DFT-HSE06 run on monoclinic ZrO2 (space group P21/c), N on O's site, charge 0, spin 1/2, on the O site with 3 Zr at a mean 2.09 Å, about C1 symmetry, nucleus: Zr with 6 O at 2.07 to 2.28 Å and 1 N at 2.12 Å, 2.12 Å from the atom with the most spin (remark: this charge is never the stable one; the isotropic part is numerically unsure by about 3 MHz; the isotropic part lacks core polarization) finished: principal ⁹¹Zr hyperfine value (smallest in size) = 9.71 MHz, principal ⁹¹Zr hyperfine value (middle in size) = 14.8 MHz, principal ⁹¹Zr hyperfine value (largest in size) = 15.6 MHz
DFT-HSE06 run on ordered Hf0.5Zr0.5O2 (space group Pc), substitutional C impurity at the O site (CO), polar orthorhombic phase, Hf and Zr in alternate (001) planes, charge -1, spin 1/2, on the O site with 2 Hf and 2 Zr at a mean 2.19 Å, about C1 symmetry, nucleus: Zr with 6 O at 2.04 to 2.32 Å and 1 C at 2.19 Å, 2.19 Å from the atom with the most spin (remark: this charge is never the stable one; the isotropic part is numerically unsure by about 3 MHz; the isotropic part lacks core polarization) finished: principal ⁹¹Zr hyperfine value (smallest in size) = -32.4 MHz, principal ⁹¹Zr hyperfine value (middle in size) = -37.2 MHz, principal ⁹¹Zr hyperfine value (largest in size) = -61.2 MHz